Task: estimate the optB88-vdW//r2SCAN+rVV10 result for MoO2Cl2 adsorbed on a full inhibitor layer of dichlorodimethylsilane (bound by SiMe2Cl2 → SiC2H6* + 2 Cl*; 2.0 per nm²), less one molecule per cell, on clean W(110) (1.48 nm² periodic slab model) (remark: not checked against measurements).
Answer: adsorption energy of the intact molecule, negative when bound -4.39 eV

Q: What does rev-vdW-DF2//r2SCAN+rVV10 give for 2,2,6,6-tetramethyl-3,5-heptanedione (enol) adsorbed on amorphous Al2O3 with 7.2 OH/nm² (2.22 nm² periodic slab model) (remark: not checked against measurements; one patch of a glass that a learned potential made; the slab has a lower form)?
A: The adsorption energy of the intact molecule, negative when bound is -1.27 eV.

Task: estimate the optB88-vdW//r2SCAN+rVV10 result for MoCl5 adsorbed on a full inhibitor layer of butanoic acid (bound by nPrCOOH + OH* → C4H7O2* + H2O; 3.4 per nm²), less one molecule per cell, on amorphous SiO2 with 4.1 OH/nm² (1.45 nm² periodic slab model) (remark: not checked against measurements; one patch of a glass that a learned potential made; the slab has a lower form).
Answer: adsorption energy of the intact molecule, negative when bound -1.33 eV

Q: What does rev-vdW-DF2//r2SCAN+rVV10 give for tetrakis(ethylmethylamido)hafnium adsorbed on a full inhibitor layer of 3-hexyne (bound by hexyne → C6H9* + ½ H2; 2.7 per nm²), less one molecule per cell, on clean Cu(111) (1.48 nm² periodic slab model) (remark: not checked against measurements)?
A: The adsorption energy of the intact molecule, negative when bound is -0.91 eV.

Q: What does rev-vdW-DF2//r2SCAN+rVV10 give for bis(2,4-dimethylpentadienyl)ruthenium adsorbed on a full inhibitor layer of acetylacetone (enol) (bound by Hacac → C5H7O2* + ½ H2; 2.5 per nm²) on clean Ru(0001) (1.57 nm² periodic slab model) (remark: not checked against measurements)?
A: The adsorption energy of the intact molecule, negative when bound is -0.72 eV.

Q: What does rev-vdW-DF2//r2SCAN+rVV10 give for bis(dimethylamino)dimethylsilane adsorbed on amorphous Si3N4 film surface with NH2 and NH site densities of 4.3 and 4.3 nm⁻², respectively (1.16 nm² periodic slab model) (remark: not checked against measurements; one patch of a glass that a learned potential made; the slab has a lower form)?
A: The adsorption energy of the intact molecule, negative when bound is -0.66 eV.

Task: estimate the r2SCAN+rVV10 result for WOCl4 adsorbed on clean TiN(100) (1.16 nm² periodic slab model) (remark: not checked against measurements).
Answer: adsorption energy of the intact molecule, negative when bound -5.09 eV

Q: What does r2SCAN+rVV10 give for tetrakis(dimethylamido)hafnium adsorbed on a full inhibitor layer of 3-hexyne (bound by hexyne → C6H9* + ½ H2; 3.3 per nm²), less one molecule per cell, on clean Mo(110) (1.54 nm² periodic slab model) (remark: not checked against measurements)?
A: The adsorption energy of the intact molecule, negative when bound is -0.88 eV.

Task: estimate the HSE06-D3(BJ)//r2SCAN+rVV10 result for (cyclopentadienyl)tris(dimethylamido)hafnium adsorbed on a full inhibitor layer of acetic acid (bound by AcOH + OH* → C2H3O2* + H2O; 6.7 per nm²) on amorphous HfO2 with 6.7 OH/nm² (1.19 nm² periodic slab model) (remark: not checked against measurements; one patch of a glass that a learned potential made).
Answer: adsorption energy of the intact molecule, negative when bound -0.93 eV

Task: estimate the ωB97M-V//r2SCAN+rVV10 result for HfCl4 adsorbed on Si(100)-(2×1), with one Cl on each dimer atom (1.18 nm² cell) (remark: not checked against measurements).
Answer: adsorption energy of the intact molecule, negative when bound -0.38 eV

Task: estimate the r2SCAN+rVV10 result for MoCl5 adsorbed on a full inhibitor layer of acetylacetone (enol) (bound by Hacac → C5H7O2* + ½ H2; 2.4 per nm²) on clean Pt(111) (1.67 nm² periodic slab model) (remark: not checked against measurements).
Answer: adsorption energy of the intact molecule, negative when bound -1.18 eV

Task: estimate the ωB97M-V//r2SCAN+rVV10 result for AsH3 adsorbed on Si0.5Ge0.5(100)-(2×1), with one Cl on each dimer atom (1.22 nm² cell) (remark: not checked against measurements; one random arrangement of the alloy).
Answer: adsorption energy of the intact molecule, negative when bound -0.17 eV

Task: estimate the ωB97M-V//r2SCAN+rVV10 result for MoCl5 adsorbed on hydroxylated monoclinic ZrO2(-111), with 4.5 bridging OH per nm² (1.33 nm² cell) (remark: not checked against measurements; includes a rearrangement of the surface).
Answer: adsorption energy of the intact molecule, negative when bound -3.63 eV